DFT results

An In atom (with a share of the trapped electrons; neighbours O at 2.13, 2.15, 2.18 and 2.53 Å; nearest metal In at 2.82 Å; 3.31 Å from the defect) at interstitial H (charge -1; as a hydroxyl; nearest metals In at 2.3 Å, Ga at 2.5 Å, In at 2.5 Å, Ga at 2.8 Å and Zn at 3.0 Å) in amorphous InGaZnO4 (cooled at 3 K/ps) was studied in r2SCAN (remark: a learned potential made the glass; metals trap two of the electrons, and in HSE06 such forms are almost never as stable as charge +1), where its ns(defect) − ns(no defect) within the same atom's sphere equals 0.12.
A Zn atom (with a share of the trapped electrons; neighbours O at 2.03, 2.03 and 2.04 Å; nearest metal Zn at 2.67 Å; 1.66 Å from the defect) at an O vacancy holding one H (charge -1; as H on metal; the missing O was bonded to 1 Ga and 2 Zn; nearest metals Zn at 1.6 Å, Zn at 1.7 Å, Zn at 2.1 Å, Zn at 2.2 Å and Zn at 3.3 Å) in amorphous In-Ga-Zn oxide (In:Ga:Zn = 1:1:4) was studied in r2SCAN (remark: a learned potential made the glass; it may ionize in a larger cell; metals trap two of the electrons, and in HSE06 such forms are almost never as stable as charge +1; includes a lasting rearrangement of the glass), where its ns(defect) − ns(no defect) within the same atom's sphere equals 0.05.